Simulation summary

Ti3CN2(0 1 0) (No. 71), 6.3 Å film / DFT (PBEsol) / E_vac − EF: 3.2 eV
GaInNAs(11-20) (No. 160), 5.7 Å film / DFT (PBE) / CBM depth below vacuum: 4.7 eV
Mo3SnS8 (No. 187), neutral S antisite on the Mo site (site 2 of 2), 36-atom cell / PBE+D3(BJ) / mean radial shift ⟨Δr⟩ of the defect's first neighbours (negative if inward): 0.070 Å / maximum displacement of a host atom from its unrelaxed position: 0.114 Å
In4AlP3As2 (R3m), (11-20) surface, 4.1 Å film / DFT-LDA / surface energy: 0.6 J/m^2
Ga3As2Sb(0 1 0) (No. 9), 10.7 Å film / MACE-MPA-0+D3(BJ) (machine-learned potential) / surface energy: 0.7 J/m^2
CdCo2Si(1 1 0) (No. 123), 3.9 Å film / SevenNet-0 (machine-learned potential) / surface energy: 1.5 J/m^2
AlGaSb2 (No. 156) / HSE06@PBE / calculated VBM–CBM gap: 0.8 eV
Si2CGe (No. 160), neutral Ge antisite on the C site, under +0.5% of biaxial strain in the (0001) plane (on the ordered crystal's own axes), 28-atom cell / DFT (PBE) / mean radial shift ⟨Δr⟩ of the defect's first neighbours (negative if inward): 0.342 Å / maximum displacement of a host atom from its unrelaxed position: 0.401 Å